r2SCAN run on gadolinium oxytelluride in I4/mmm, tetragonal, at 600 K finished: median speed (heat carriers along the worst direction) = 1.8 km/s, median lifetime (heat carriers along the worst direction) = 4.3 ps
r2SCAN+rVV10 run on YPaSe4 in C2/m, monoclinic, at 300 K finished: median speed (heat carriers along the worst direction) = 1.2 km/s, median lifetime (heat carriers along the worst direction) = 58 ps
r2SCAN+rVV10 run on BaMg2Sb2 in I4/mmm, tetragonal, at 600 K finished: median speed (heat carriers along the worst direction) = 1.5 km/s, median lifetime (heat carriers along the worst direction) = 4.6 ps
r2SCAN+U run on NiPdGaF6 in C2/c, monoclinic, at 600 K finished: median speed (heat carriers along the worst direction) = 1.1 km/s, median lifetime (heat carriers along the worst direction) = 4.3 ps
r2SCAN+U+rVV10 run on RbVBr3 in P6_3cm, hexagonal, at 300 K finished: median speed (heat carriers along the worst direction) = 1.2 km/s, median lifetime (heat carriers along the worst direction) = 2.5 ps
r2SCAN run on CsSb(PO4)2 in P-3, trigonal, at 600 K finished: median speed (heat carriers along the best direction) = 1.8 km/s, median lifetime (heat carriers along the best direction) = 1.2 ps
r2SCAN+rVV10 run on BaGd2Se4 in Pnma, orthorhombic, at 300 K finished: median speed (heat carriers along the worst direction) = 1.2 km/s, median lifetime (heat carriers along the worst direction) = 17 ps
r2SCAN+rVV10 run on BaErCuSe3 in Cmcm, at 600 K finished: median speed (heat carriers along the best direction) = 1.6 km/s, median lifetime (heat carriers along the best direction) = 5.8 ps